Task: estimate the DFT-HSE06 result for an O vacancy with added 2 H near the interface of amorphous Al2O3 on amorphous In3GaZn2O8 (2.6 Å into the amorphous In3GaZn2O8 from interface 1) (remark: one site in one model; the passivant doesn't stay bonded at the defect; includes a wider rearrangement of the stack; not checked against measurements).
Answer: −ΔE for the capture of 2 free H atoms, E_F at the CBM of a-In3GaZn2O8 5.54 eV

Task: estimate the RPBE//r2SCAN+rVV10 result for the etch step (*Si)3SiH + Br2(g) → (*Si)3SiBr + HBr(g) (Br2 replacing H) on Si(111):H with one H per top Si (1.15 nm² cell) (remark: r2SCAN+rVV10 missed its lab check on barriers; a lower path may exist; other bonds change too; the products lie above the transition state; the saddle covers only part of the step).
Answer: activation energy from the adsorbed state 0.73 eV and apparent activation barrier relative to the separated reactants 0.87 eV

Task: estimate the DFT-HSE06 result for Rh(Ti) in anatase (titanium dioxide) (with the pure elements as reservoirs) (remark: a hybrid suits this metal reservoir poorly; not checked against measurements).
Answer: formation energy (charge -1, Fermi level at VBM) 10.41 eV

Task: estimate the rev-vdW-DF2//r2SCAN+rVV10 result for the reaction [I]* + Hf(NMe2)4 → NMe2* + [I]Hf(NMe2)3 (Hf(NMe2)4 = tetrakis(dimethylamido)hafnium) at a full inhibitor layer of iodoethane (bound by EtI → C2H5* + I*; 1.7 per nm²), less one molecule per cell, on amorphous HfO2 with 6.7×10¹⁴ OH/cm² (1.19 nm² cell) (remark: not checked against measurements; in the adsorbed product the ligand only bridges to the surface; one patch of a glass that a learned potential made; other bonds change too).
Answer: final-state energy with products adsorbed, relative to reactants at infinite separation -1.55 eV